DFT results

| Formula | Symmetry | System | Method | Remark | Result |
|---|---|---|---|---|---|
| the reaction H2O2* → OOH* + H* on Mo(110) precovered with 4.5 N(CH3)2 per nm² | - | 1.12 nm² cell | RPBE//rev-vdW-DF2 | the path may rise further; only an estimate, as no saddle converged; further bonds break past the saddle; the top lies below the separated reactants or products | transition-state energy relative to the separately adsorbed products -0.02 eV; apparent activation barrier, referenced to the gas-phase reactant 0.50 eV |
| Sc-doped polar orthorhombic HfO2 (Pca2₁) with Sc on 6.25% of cation sites and charge-compensating vacancies on 1.56% of O sites | - | film orientation (001), biaxial strain +1%, one Hf30Sc2O63 SQS, switching path: uniform, polar ↔ spacer layer swap | DFT-PBEsol | the same calculation in r2SCAN+rVV10 missed its lab check; real films switch at far lower fields | intrinsic coercive field for forward switching, from the steepest slope of the energy path 26.7 MV/cm; homogeneous-switching coercive field from the path's steepest slope, backward 26.5 MV/cm |
| wurtzite GaN | P63mc | Al on Ga's site next to Li on Ga's site, charge 0, spin 1, about C1 symmetry, nucleus: Ga with 4 N at 1.93 to 1.95 Å, 1.95 Å from the atom with the most spin, the higher in isotropic coupling's size of 2 such | DFT-HSE06 | the isotropic part lacks core polarization | Fermi contact term for ⁶⁹Ga -52.2 MHz; axial hyperfine coupling constant b of ⁶⁹Ga (with A∥ = a + 2b) 0.70 MHz |
| hydroxylated monoclinic HfO2(-111), with 2.3 terminal OH and 2.3 bridging OH per nm² | - | gain peak (mostly the symmetric C-H stretch of CH3 bonded to In; the lower in wavenumber of 2 such) in the infrared difference spectrum (after less before, reacting groups only, field normal to the surface, 20 cm-1 line width) of the step O-H* + InMe3 → O-InMe2* + CH4, 1.3 nm² cell | r2SCAN+rVV10 | not checked against measurements; noisy force constants; the product may have lower forms | height-matched single-line IR intensity gained per simulation cell 2.1 km/mol |
| diamond cubic Si | Fd-3m | interstitial F next to interstitial O, net spin 1 μB at charge 0 and 0 μB at charge -1, in a metastable form at charge 0 | HISS + one-dimensional multiphonon theory with HSE06 coupling | one charge is never the lowest (negative U); from an extrapolated curve; near or past the s-wave limit, so it only shows fast capture; such values missed their lab check badly, and real capture can be far faster | direct non-radiative multiphonon capture cross-section for holes at 300 K, defect initially in charge state -1 8.1e-13 cm² |
| adsorbate-free Co(0001) | - | surface Co atom (bonded to H and 9 Co, and to C of the adsorbate; level with the adsorbate-free surface's top heavy atom; one of 2 alike) beside intact adsorbed MgCp2, at a coverage of 1.19/nm² | r2SCAN ΔSCF on r2SCAN+rVV10 geometries | its lab check passed, but had no case like this; partly dissociated, with a bond stretched by over 18%; at best metastable, as a reacted form is lower; about the mean of a spin-split line | cobalt 2p3/2 core-electron binding energy shift (ΔCEBE) from the same level in the substrate -0.12 eV; Co 2p3/2 BE shift from the substrate line (initial-state part only) -0.20 eV; final-state (screening) contribution to the Co 2p3/2 binding energy shift from the substrate line 0.08 eV |
| amorphous oxide with a metal composition of In:Ga:Zn = 10:1:1 | - | H atom (neighbours In at 1.75 Å (which has 4 O); nearest O at 2.49 and 2.77 Å) at an O vacancy with one H 2.7 Å away (charge -1; as H on metal; the missing O was bonded to 3 In; the metals nearest to the vacant site are Ga at 1.6 Å, In at 2.1 Å, In at 2.1 Å, In at 2.2 Å and In at 3.9 Å) | HSE06 on r2SCAN geometries | such values missed their lab check, which had only other elements; a learned potential made the glass; it may ionize in a larger cell; metals trap two of the electrons, and in HSE06 such forms are almost never as stable as charge +1 | quadrupolar coupling C_Q(²H) 0.057 MHz; quadrupolar asymmetry 0.08 |
| interstitial H in amorphous In2O3 (in cells of 150 atoms) | - | 15 sampled sites that can trap electrons, Fermi level at the conduction band minimum | HSE06 (relaxed in HSE06) | a learned potential made the glass; not checked against measurements | percentage of sites whose stable charge state is +1 100 % |
| W_i in amorphous HfO2 | - | defect charge +1, EF at mid-gap, mean over cells (lowest-energy site in each) | HSE06 on r2SCAN geometries | not checked against measurements; a learned potential made the glass; an electronic state is unsure; the glass settled further in some cells | solution energy referenced to the isolated W atom -4.09 eV |
| monoclinic ZrO2, space group P21/c, with Si on 3.12% and Ti on 3.12% of cation sites | - | zero stress, one Zr30SiTiO64 special quasirandom structure (SQS) | DFT-PBEsol | not checked against measurements | short lattice constant of the pseudocubic cell 5.135 Å; median of the three pseudocubic lattice parameters 5.171 Å; longest pseudocubic lattice parameter 5.314 Å |
| amorphous As2Se3 | - | one CO molecule, at one cell's bottleneck, centred 2.23 Å from the nearest atom of the undisturbed glass, closest contact C to Se 3.00 Å | rev-vdW-DF2 on r2SCAN+rVV10 geometries | not checked against measurements; a learned potential made the glass; a lower path may be missing | percolation barrier for permeation through the glass, measured from the free gas 0.74 eV; migration energy Em (deepest site to the peak of the lowest-barrier path across the glass) 0.83 eV |
| insertion channel of the gas-phase SiCl2 + SiH(CH3)3 reaction leading to CH3Si(CH3)2SiHCl2 | - | - | transition-state theory with Eckart tunneling on PW6B95-D3(BJ)//ωB97X-D3(BJ) | the same calculation in ωB97M-V missed its lab check on rates; may be far slower at low pressure | log₁₀ of the rate coefficient in cm³ molecule⁻¹ s⁻¹ at 100 °C in the high-pressure limit -20.7; log₁₀ of the rate coefficient in cm³ molecule⁻¹ s⁻¹ at 200 °C in the high-pressure limit -19.4; log₁₀ of the rate coefficient in cm³ molecule⁻¹ s⁻¹ at 300 °C in the high-pressure limit -18.6; log₁₀ of the rate coefficient in cm³ molecule⁻¹ s⁻¹ at 400 °C in the high-pressure limit -17.9 |